{"compound": "trigonal Ta2Mn4O9", "space_group": "P-3c1, trigonal", "method": "DFT (r2SCAN)", "density [g/cm³]": 6.93, "energy above competing phases [meV/atom]": -10, "cohesive energy [eV/atom]": 6.14, "measured": "density 6.81 g/cm³ (hexagonal, Mn4Nb2O9 type, X-ray density)"}
{"compound": "L21 AlNbRu2", "method": "DFT (r2SCAN)", "density [g/cm³]": 9.18, "cohesive energy [eV/atom]": 6.40, "states at Fermi level [per eV per atom]": 0.035}
{"compound": "orthorhombic Ni5LaP3", "space_group": "Cmcm, orthorhombic", "method": "r2SCAN+rVV10", "density [g/cm³]": 7.31, "energy above competing phases [meV/atom]": -75, "cohesive energy [eV/atom]": 5.26, "states at Fermi level [per eV per atom]": 0.63}
{"compound": "BaNiSiO4", "space_group": "Pna21", "method": "r2SCAN+U", "density [g/cm³]": 4.75, "energy above competing phases [meV/atom]": 57}
{"compound": "rhombohedral WIn6O12", "space_group": "R-3, rhombohedral", "method": "DFT (PBE)", "density [g/cm³]": 7.28, "energy above competing phases [meV/atom]": 27, "cohesive energy [eV/atom]": 4.80}
{"compound": "Mg5SiAs2", "space_group": "I-4m2", "method": "r2SCAN+rVV10", "density [g/cm³]": 2.73, "energy above competing phases [meV/atom]": 43, "cohesive energy [eV/atom]": 3.02}
{"compound": "TlCuCrF6", "space_group": "C2/c", "method": "r2SCAN+rVV10", "density [g/cm³]": 5.51, "energy above competing phases [meV/atom]": 21, "cohesive energy [eV/atom]": 4.18}
{"compound": "LuMn2B2", "space_group": "I4/mmm", "method": "DFT (r2SCAN)", "density [g/cm³]": 8.70, "cohesive energy [eV/atom]": 5.08, "states at Fermi level [per eV per atom]": 0.401}
{"compound": "trigonal Mg2PbI6", "space_group": "P-31m, trigonal", "method": "r2SCAN+rVV10", "density [g/cm³]": 5.01, "energy above competing phases [meV/atom]": 15, "cohesive energy [eV/atom]": 2.76}
{"compound": "triclinic PbP2O6", "space_group": "P-1, triclinic", "method": "r2SCAN+rVV10", "density [g/cm³]": 4.86, "energy above competing phases [meV/atom]": 33, "cohesive energy [eV/atom]": 5.22, "measured": "PbP2O6 (amorphous): density 5 g/cm³ (melt-quenched glass)"}
{"compound": "UPtSb", "space_group": "Imm2", "method": "DFT (PBE)", "density [g/cm³]": 13.44, "energy above competing phases [meV/atom]": 104, "cohesive energy [eV/atom]": 5.34, "states at Fermi level [per eV per atom]": 1.63}
{"compound": "cubic CoLiK2H6", "space_group": "Fm-3m, cubic", "method": "DFT (r2SCAN)", "density [g/cm³]": 2.24, "cohesive energy [eV/atom]": 2.50}
{"compound": "KIr2Sb2", "space_group": "I4/mmm", "method": "DFT (r2SCAN)", "density [g/cm³]": 8.74, "energy above competing phases [meV/atom]": 5, "cohesive energy [eV/atom]": 4.40, "states at Fermi level [per eV per atom]": 0.32}
{"compound": "orthorhombic SnMgN2", "method": "DFT (PBE)", "density [g/cm³]": 4.96, "energy above competing phases [meV/atom]": -22, "cohesive energy [eV/atom]": 4.14}
{"compound": "monoclinic GaMnLa2O6", "space_group": "P2_1/c, monoclinic", "method": "DFT (PBE)", "density [g/cm³]": 6.67, "energy above competing phases [meV/atom]": 36, "cohesive energy [eV/atom]": 5.99}
{"compound": "SrThV2O8", "space_group": "I-4m2", "method": "DFT (r2SCAN)", "density [g/cm³]": 5.12, "energy above competing phases [meV/atom]": -48, "cohesive energy [eV/atom]": 6.54}
{"compound": "monoclinic Ni2NaO4", "space_group": "P2_1/m, monoclinic", "method": "r2SCAN+U", "density [g/cm³]": 4.43, "energy above competing phases [meV/atom]": 5}
{"compound": "triclinic Lu5Na2Rb3O10", "space_group": "P-1, triclinic", "method": "DFT (r2SCAN)", "density [g/cm³]": 7.22, "energy above competing phases [meV/atom]": 54, "cohesive energy [eV/atom]": 5.66}
{"compound": "hexagonal Cu2Ca", "space_group": "P6/mmm, hexagonal", "method": "DFT (PBE)", "density [g/cm³]": 4.67, "energy above competing phases [meV/atom]": 30, "cohesive energy [eV/atom]": 3.10, "states at Fermi level [per eV per atom]": 0.40}
{"compound": "rhombohedral KAsO3", "space_group": "R-3, rhombohedral", "method": "DFT (r2SCAN)", "density [g/cm³]": 2.79, "energy above competing phases [meV/atom]": 16, "cohesive energy [eV/atom]": 4.10}
{"compound": "monoclinic PbHfB2O6", "space_group": "P2_1, monoclinic", "method": "DFT (r2SCAN)", "density [g/cm³]": 7.17, "cohesive energy [eV/atom]": 6.55}
{"compound": "CsCl-type CsI", "space_group": "Pm-3m, cubic", "method": "DFT (r2SCAN)", "density [g/cm³]": 4.40, "cohesive energy [eV/atom]": 2.75, "measured": "density 4.51 g/cm³ (CsCl type), cohesive energy 534 kJ/mol, or 2.77 eV per atom (heats of formation)"}
{"compound": "orthorhombic MnBiS2Cl", "space_group": "Pnma, orthorhombic", "method": "DFT (r2SCAN)", "density [g/cm³]": 5.33, "energy above competing phases [meV/atom]": -19, "cohesive energy [eV/atom]": 3.49}
{"compound": "tetragonal PtHgCs2Cl6", "space_group": "I4/mmm, tetragonal", "method": "DFT (r2SCAN)", "density [g/cm³]": 4.72, "energy above competing phases [meV/atom]": 23, "cohesive energy [eV/atom]": 2.91}
{"compound": "triclinic K2RbAs7", "space_group": "P-1, triclinic", "method": "r2SCAN+rVV10", "density [g/cm³]": 3.54, "cohesive energy [eV/atom]": 2.85}
{"compound": "hexagonal NiRbBr3", "space_group": "P6_3/mmc, hexagonal", "method": "r2SCAN+rVV10", "density [g/cm³]": 4.53, "energy above competing phases [meV/atom]": -22, "cohesive energy [eV/atom]": 3.27}
{"compound": "orthorhombic Sc2YLi3Si3", "space_group": "Amm2, orthorhombic", "method": "DFT (PBE)", "density [g/cm³]": 2.91, "energy above competing phases [meV/atom]": 5, "cohesive energy [eV/atom]": 4.02, "states at Fermi level [per eV per atom]": 0.11}
{"compound": "Ta3As2O10F", "space_group": "C2", "method": "r2SCAN+rVV10", "density [g/cm³]": 6.24, "energy above competing phases [meV/atom]": 56, "cohesive energy [eV/atom]": 6.33}
{"compound": "Rh7Te", "space_group": "P4/nmm", "method": "DFT (PBE)", "density [g/cm³]": 10.44, "energy above competing phases [meV/atom]": 26, "cohesive energy [eV/atom]": 5.37, "states at Fermi level [per eV per atom]": 1.33}
{"compound": "orthorhombic Au4La3Si4", "space_group": "Pmmn, orthorhombic", "method": "DFT (r2SCAN)", "density [g/cm³]": 9.12, "energy above competing phases [meV/atom]": 34, "cohesive energy [eV/atom]": 4.83, "states at Fermi level [per eV per atom]": 0.49}
{"compound": "trigonal BiRh3Mg2", "space_group": "P-3m1, trigonal", "method": "DFT (r2SCAN)", "density [g/cm³]": 9.79, "cohesive energy [eV/atom]": 4.10, "states at Fermi level [per eV per atom]": 0.40}
{"compound": "Li5AgBi2", "space_group": "P-4m2", "method": "DFT (PBE)", "density [g/cm³]": 5.97, "energy above competing phases [meV/atom]": 2, "cohesive energy [eV/atom]": 2.41, "states at Fermi level [per eV per atom]": 0.004}